{"compound": "Al2SiO5/GaN(0001) stack", "system": "N atom (bonded to 1 Si at 1.78 Å and 3 Ga at 2.00 to 2.01 Å; bonded to the added Si; 1.5 Å into the GaN from the interface at the Ga face (0001) of GaN) at a Ga dangling bond (backed by three N) with Si in place of the Ga (charge +1; spin moment 1 μB; 1.0 Å into the GaN from the interface at the Ga face (0001) of GaN) in a stack", "method": "HSE", "remark": "one small model of the interface", "intrinsic-atomic-orbital (IAO) charge of N (ground state) [e]": -0.89}
{"compound": "a-Al2O3 on a-InGaZn4O7", "system": "added N atom (bonded to 2 Al at 1.84 to 2.32 Å and 3 Zn at 1.90 to 2.15 Å; 0.1 Å into the amorphous InGaZn4O7 from the interface) at an O vacancy with 2 N in place of 2 O beside it (charge 0; 0.7 Å into the amorphous Al2O3 from the interface) in a stack", "method": "HSE", "remark": "one small model of the interface; includes a wider rearrangement of the stack; atoms move off their sites", "intrinsic-atomic-orbital (IAO) charge of N (ground state) [e]": -1.48}
{"compound": "amorphous SiO2 on amorphous InGaZnO4", "system": "added N atom (bonded to 2 O at 1.22 to 1.26 Å with an angle of 112°; 2.1 Å into the amorphous InGaZnO4 from the interface) at an O vacancy with added N (charge +5; 2.1 Å into the amorphous InGaZnO4 from the interface) in a stack", "method": "HSE", "remark": "one small model of the interface; includes a wider rearrangement of the stack; an unsure alignment; atoms move off their sites; the passivant doesn't stay bonded at the defect", "intrinsic-atomic-orbital (IAO) charge of N (ground state) [e]": 0.35}
{"compound": "(11-20) 4H-SiC with a nitrided SiO2 dielectric", "system": "N atom (bonded to 1 C at 1.56 Å and 2 Si at 1.77 to 1.80 Å; bonded to the added C; 1.1 Å into the 4H-SiC from the interface) at C on Si's site (charge 0; 2.3 Å into the 4H-SiC from the interface) in a stack", "method": "HSE", "remark": "one small model of the interface", "intrinsic-atomic-orbital (IAO) charge of N (ground state) [e]": -0.83}